With PBEsol, we obtain for YGa₄AlP₆ (P3m1) a calculated minimum direct band gap of 1.211 eV.